Simulation summary

Compound; Case; Functional; Ru–Br Wiberg BO; Lowest Ru–OH2 Wiberg bond index; Highest Wiberg bond index (WBI) between Ru and a coordinated water molecule
aqueous [RuBr(H2O)5]²⁺; octahedral, doublet; ωB97M-V/SMD//B3LYP-D4 with no outer waters; 0.72; 0.31; 0.40